| Formula | Space group | Case | Theory | Lifetime of delocalized positrons in the perfect lattice [ps] |
|---|---|---|---|---|
| Rb2LiCeF6 | Fm-3m, no. 225 | - | r2SCAN, with the LDA for the positron | 180 |
| SbSF | Pna2_1, no. 33 | - | r2SCAN, with the LDA for the positron | 207 |
| ScAl3C3 | P6_3/mmc, no. 194 | - | r2SCAN, with the LDA for the positron | 143 |
| TiTaMo4 | Cmmm, no. 65 | - | r2SCAN, with the LDA for the positron | 110 |
| FeNiP6 | C2/m, no. 12 | - | two-component LDA | 217 |
| cubic perovskite AgNiF3 | - | - | r2SCAN, with the LDA for the positron | 137 |
| Cs2NaCeF6 | Fm-3m, no. 225 | - | r2SCAN, with the LDA for the positron | 192 |
| Ba7CuAl17Se32 | P1 | - | r2SCAN, with the LDA for the positron | 290 |
| Cs3Ca2F7 | I4/mmm, no. 139 | - | two-component LDA | 194 |
| Li23Zr12N23 | R3, no. 146 | - | r2SCAN, with the LDA for the positron | 178 |
| YCoO3 (yttrium cobaltite) | Pnma, no. 62 | - | two-component LDA | 119 |
| Pt3In5 | C2/m, no. 12 | vacancy: Pt1 | r2SCAN, with the LDA for the positron | 205 |